{"formula": "monoclinic NbVSn₂S₆Se₂", "sg": "Cm, No. 8", "xc": "DFT-HSE06", "remark": "doubtful: it includes the strain energy of another functional's geometry", "energy of mixing from VSnS3Se and NbSnS3Se in the Ima2 structure [meV/atom]": -56.96}